Calculated properties

MS-B86bl gives Mg replacing Mo in WC-type MoN (1 out of 27) (remark: doubtful: it includes the strain energy of another functional's geometry) a substitution energy of -1.80 eV.

HSE06 predicts that Zr replacing Ti in Fe₂TiO₅ (#15) (1 out of 4) (remark: doubtful: it includes the strain energy of another functional's geometry) has a substitution energy of -0.69 eV.

r²SCAN+rVV10 gives Fe replacing Nb in beta-W-type Nb₃In (1 out of 24) a substitution energy of 0.54 eV.

r²SCAN predicts that Pt replacing Au (next to 2 Au, 2 In and 3 Sn) in Au₄InSn₂ (#55) (1 out of 16) has a substitution energy of -0.48 eV.

r²SCAN predicts that Ag replacing Au in Au₃In₄ (#220) (1 out of 12) has a substitution energy of 0.60 eV.

SOGGA predicts that Mo replacing Ti in Ti₃Ir₂In₃ (#189) (1 out of 9) (remark: doubtful: it includes the strain energy of another functional's geometry) has a substitution energy of 1.63 eV.

HSE06 gives Br replacing S (6-fold site) in PbSnS₂ (#160) (1 out of 14) (remark: doubtful: it includes the strain energy of another functional's geometry) a substitution energy of 0.52 eV.

BEEF-vdW predicts that Al replacing Ga in In₂GaSb₃ (#4) (1 out of 4) (remark: doubtful: it includes the strain energy of another functional's geometry) has a substitution energy of 0.00 eV.